Compound & Space group & Case & Method & Remark & Result \\
\hline
monoclinic yttrium orthoniobate & - & antisite Nb on the Y sublattice (Nb_Y) & r2SCAN with HSE06 band edges & further charges may be stable & transition level above valence band (+2/+1) 3.23 eV; transition level below conduction band (+2/+1) 2.01 eV; transition level above valence band (+1/0) 4.03 eV; transition level below conduction band (+1/0) 1.21 eV \\
orthorhombic CdGaON & Pca2_1 & Li incorporated on the Cd sublattice (Li_Cd) & r2SCAN with HSE06 band edges & - & transition level above valence band (0/-1) 0.82 eV; transition level below conduction band (0/-1) 0.83 eV \\